* Sc2Ni3Zn (P63/mmc): r2SCAN+rVV10 atomic volume 13.9 A^3/atom
* MgCrO3(10-11) (R-3), thickness t = 8.2 Å: GGA-PBEsol surface formation energy 1.39 J/m^2
* MgZrRh (P4/nmm), (100) surface, 16.2 Å film: HSE computed energy band gap 0.00 eV
* Ca2Ta25C27 (R-3m), far configuration: HSE near-Fermi-level density of states (DOS, window half-width ≈ 0.4 eV) 0.246 states/eV per atom